HSE06 on r²SCAN geometries gives an O atom (bonded to 3 In and 1 Ga; 2.95 Å from the defect) at an O vacancy holding one H (charge +1; as H on metal; the missing O was bonded to 1 In and 2 Ga; nearest metals Ga at 1.9 Å, Ga at 2.5 Å, In at 2.6 Å, In at 2.9 Å and Ga at 3.6 Å) in amorphous In-Ga oxide (In:Ga = 2:1) (remark: such values missed their lab check; a learned potential made the glass) a ¹⁷O quadrupolar coupling constant C_Q of 3.94 MHz.

LAK on r²SCAN geometries gives an O atom (bonded to 1 In, 1 Ga and 2 Zn; 2.98 Å from the defect) at an O vacancy holding two H (charge 0; as two H on metals; the missing O was bonded to 1 In, 2 Ga and 1 Zn; nearest metals Ga at 2.0 Å, Ga at 2.2 Å, In at 2.3 Å, Zn at 2.8 Å and Ga at 3.4 Å) in In-Ga-Zn oxide (amorphous, 2:3:1 metal atomic ratio) (remark: such values missed their lab check; a learned potential made the glass) a ¹⁷O quadrupolar coupling constant C_Q of -1.05 MHz.

LAK on r²SCAN geometries gives an O atom (bonded to 1 Ga and 3 Zn; 3.03 Å from the defect) at an O vacancy (charge +2; the missing O was bonded to 2 Ga and 2 Zn; nearest metals Ga at 2.2 Å, Zn at 2.4 Å, Zn at 2.5 Å, Ga at 2.6 Å and Ga at 3.2 Å) in amorphous Ga-Zn oxide (Ga:Zn = 1:1) (remark: such values missed their lab check; a learned potential made the glass) a ¹⁷O quadrupolar coupling constant C_Q of 1.91 MHz.

HSE06 on r²SCAN geometries gives an O atom (bonded to 3 In; to 3 In and 1 Ga without the defect; 2.46 Å from the defect) at an O vacancy (charge +2; the missing O was bonded to 4 In; nearest metals In at 2.5 Å, In at 2.6 Å, In at 2.7 Å, In at 2.8 Å and Ga at 2.9 Å) in a-InGaO (In:Ga = 3:1) (remark: such values missed their lab check; a learned potential made the glass) a ¹⁷O quadrupolar coupling constant C_Q of 5.77 MHz.

LAK on r²SCAN geometries predicts that an O atom (bonded to 1 Ga and 3 Zn; 3.65 Å from the defect) at an O vacancy (charge 0; the missing O was bonded to 4 Zn; nearest metals Zn at 1.6 Å, Zn at 1.7 Å, Zn at 1.9 Å, Zn at 2.4 Å and Zn at 3.1 Å) in a-GaZnO (Ga:Zn = 1:5) (remark: such values missed their lab check; a learned potential made the glass) has a ¹⁷O quadrupolar coupling constant C_Q of 2.49 MHz.

LAK on r²SCAN geometries gives an O atom (bonded to 1 In and 3 Zn; 3.21 Å from the defect) at an O vacancy (charge 0; the missing O was bonded to 1 In and 3 Zn; nearest metals In at 1.4 Å, Zn at 1.9 Å, Zn at 2.0 Å, Zn at 2.2 Å and Zn at 3.2 Å) in In-Ga-Zn oxide (amorphous, 2:1:3 metal atomic ratio) (remark: such values missed their lab check; a learned potential made the glass) a ¹⁷O quadrupolar coupling constant C_Q of 2.52 MHz.

r²SCAN with semicore states gives an O atom (bonded to 4 Zn at 1.91 to 2.03 Å) in a-InZnO (In:Zn = 1:5) (sample 4, generated by quenching, no defect introduced) (remark: such values missed their lab check; a learned potential made the glass) a ¹⁷O quadrupolar coupling constant C_Q of 2.69 MHz.

LAK on r²SCAN geometries predicts that an O atom (bonded to 4 Ga; to 3 Ga without the defect; 2.53 Å from the defect) at an O vacancy holding two H (charge 0; as two H on metals; the missing O was bonded to 3 Ga; nearest metals Ga at 1.8 Å, Ga at 2.1 Å, Ga at 2.2 Å, Ga at 3.1 Å and Zn at 3.4 Å) in a-GaZnO (Ga:Zn = 5:1) (remark: such values missed their lab check; a learned potential made the glass; the sign means little, as η is near 1) has a ¹⁷O quadrupolar coupling constant C_Q of -1.52 MHz.

r²SCAN with semicore states predicts that an O atom (bonded to 3 In at 2.08 to 2.11 Å) in In-Ga-Zn oxide (amorphous, 1:1:4 metal atomic ratio) (sample 5, generated by quenching, no defect introduced) (remark: such values missed their lab check; a learned potential made the glass) has a ¹⁷O quadrupolar coupling constant C_Q of 3.88 MHz.

HSE06 on r²SCAN geometries predicts that an O atom (bonded to 2 Ga and 1 Zn; 3.35 Å from the defect) at an O vacancy (charge 0; the missing O was bonded to 2 Ga and 1 Zn; nearest metals Ga at 1.5 Å, Ga at 1.6 Å, Zn at 2.4 Å, Zn at 3.1 Å and Ga at 3.2 Å) in a-GaZnO (Ga:Zn = 2:1) (remark: such values missed their lab check; a learned potential made the glass; the sign means little, as η is near 1) has a ¹⁷O quadrupolar coupling constant C_Q of 5.60 MHz.

HSE06 on r²SCAN geometries gives an O atom (bonded to 4 In; to 3 In without the defect; 2.71 Å from the defect) at an O vacancy holding two H (charge 0; as two H on metals; the missing O was bonded to 3 In; nearest metals In at 2.0 Å, In at 2.1 Å, In at 2.2 Å, In at 3.3 Å and Zn at 3.3 Å) in a-InZnO (In:Zn = 5:1) (remark: such values missed their lab check; a learned potential made the glass) a ¹⁷O quadrupolar coupling constant C_Q of -1.47 MHz.

r²SCAN with semicore states predicts that an O atom (bonded to 1 In and 2 Ga at 1.82 to 2.08 Å) in amorphous In-Ga oxide (In:Ga = 1:2) (defect-free, quenched sample 3) (remark: such values missed their lab check; a learned potential made the glass) has a ¹⁷O quadrupolar coupling constant C_Q of 4.34 MHz.